{"compound": "Al1 O6 Sr2 Ta1", "space_group": "P4/mmm", "method": "HSE06@PBE", "calculated band-gap energy [eV]": 2.96}
{"compound": "Al5 In1 N6", "space_group": "P4/mmm", "method": "GW (G₀W₀@PBEsol)", "calculated direct gap Eg,dir [eV]": 4.928}